Simulation summary

1. Sr2ZrSnO6 (I4/m): DFT-PBEsol (remark: without LO-TO splitting) highest phonon wavenumber at q = 0 (without LO–TO splitting) 778 cm-1
2. SnAl₂BaO₆ (P4/mmm): rigid-ion Morse (force field) cell volume per atom 10.7 Å³ per atom
3. NiPd₂PtSi₄ (Pm), +2% biaxial strain in the (010) plane, other dimensions held: SevenNet-0 (machine-learned potential) E(ε) − E(0) 12.35 meV atom⁻¹, average in-plane normal stress (+ tensile, − compressive) 6.571 GPa
4. Ba2ZrPbO6 (P4/mmm): DFT-PBEsol m_e* 0.30 m_e
5. ZnCdAsCl (R3m), at 0.5 GPa: AM05 calculated band-gap energy 0.00 eV
6. ordered Mg₀.₅Zn₀.₅O (R3̄m), +2.4% uniaxial strain along [0001]: GW (G₀W₀@PBE) calculated band-gap energy 3.99 eV; vs experimental value: Mg0.5Zn0.5O (alloy): band gap 4.5 eV (film, metastable solid solution)
7. Cu2BiSbS4 (P21/m): DFT-PBE formation energy from the elements -0.26 eV/atom
8. anti-CdI2-type Ti₂O, -4.5% biaxial strain in the (0001) plane: GFN1-xTB (tight binding) cell volume per atom 11.9 Å³ per atom